{"compound": "amorphous Ga-Zn oxide (Ga:Zn = 5:1)", "system": "Ga atom (bonded to 5 O; 2.73 Å from the defect) at interstitial H (charge -1; as a hydroxyl; nearest metals Ga at 2.4 Å, Ga at 2.6 Å, Ga at 2.7 Å, Zn at 3.0 Å and Ga at 3.2 Å)", "method": "r²SCAN", "remark": "such values missed their lab check; a learned potential made the glass; metals trap two of the electrons", "quadrupole coupling C_Q of ⁷¹Ga [MHz]": 10.1, "field-gradient asymmetry η": 0.62}